Computed values

With r2SCAN with semicore states, we obtain for an O atom (bonded to 1 Ga and 3 Zn at 1.92 to 2.06 Å) in amorphous InGaZnO4 (defect-free, quenched sample 6) (remark: such values missed their lab check; a learned potential made the glass) a quadrupole coupling C_Q of ¹⁷O of -1.03 MHz.